Calculated properties

RuCu2Al6 (P-3m1) was studied in HSE06 (remark: doubtful), where its density of states within about 0.2 eV of the Fermi energy equals 0.319 states/eV per atom.
SrNiCu2Ga4 (R-3m) was studied in r²SCAN, where its density of states within about 0.2 eV of the Fermi energy equals 0.339 states/eV per atom.
a Hf2NiCu3Ga2(11-20) slab (P3m1, #156) (8.2 Å thin film) was studied in r²SCAN, where its density of states within about 0.2 eV of the Fermi energy equals 0.684 states/eV per atom.
A 2D slab of PdZrMoSe6 (Cm, #8) (number of layers: 2) was studied in LDA, where its density of states within about 0.2 eV of the Fermi energy equals 0.291 states/eV per atom.
Within HISS, the (110) surface of Sr2PdAg (Fm-3m) (13.2 Å film) (remark: doubtful) is found to have a density of states within about 0.2 eV of the Fermi energy of 0.414 states/eV per atom.
Within GGA-PBEsol, KRhF6 (R-3, #148) is found to have a density of states within about 0.2 eV of the Fermi energy of 0.847 states/eV per atom, a spin polarization near the Fermi level of -99.99 % and a largest on-site spin moment of 1.026 μ_B.
an AuSn2Sb(11-20) slab (R3m, #160) (4.1 Å thin film) was studied in r²SCAN, where its density of states within about 0.2 eV of the Fermi energy equals 0.421 states/eV per atom.
an Au2CuSn3(11-20) slab (P6322, #182) (11.1 Å thin film) was studied in GGA-PBEsol, where its density of states within about 0.2 eV of the Fermi energy equals 0.480 states/eV per atom.
Within LDA, a Mo2Si3C5(010) slab (Imm2, #44) (22.9 Å thin film) is found to have a density of states within about 0.2 eV of the Fermi energy of 0.504 states/eV per atom.
an α′-Ag3In(111) slab (Pm-3m, #221) (9.6 Å thin film) was studied in HSE06 (remark: doubtful: the k-mesh, or the interpolation on it, may be too coarse), where its density of states within about 0.2 eV of the Fermi energy equals 0.345 states/eV per atom.
an Au3CuIn(001) slab (P21/c, #14) (8.3 Å thin film) was studied in r²SCAN (remark: doubtful), where its density of states within about 0.2 eV of the Fermi energy equals 0.348 states/eV per atom.
a Ta4Pd(010) slab (Fmmm, #69) (9.0 Å thin film) was studied in r2SCAN+SOC, where its density of states within about 0.2 eV of the Fermi energy equals 0.972 states/eV per atom.